Simulation summary

1. rhombohedral SrCaTi$_{2}$F$_{12}$ [R$\bar{3}$m, #166]: RPA@r2SCAN (remark: doubtful: the cell and its end members may not have kept one structure) enthalpy of mixing ΔH$_{mix}$ from the R$\bar{3}$m end members SrTiF$_{6}$ and CaTiF$_{6}$ -0.100 meV/atom